{"formula": "the gas-phase dissociation Ta(SH)2 → Ta(SH) + SH", "xc": "r2SCAN-D4//ωB97X-D3(BJ)", "remark": "not checked against measurements; a ground state's spin is unsure", "D_0 [eV]": 4.02}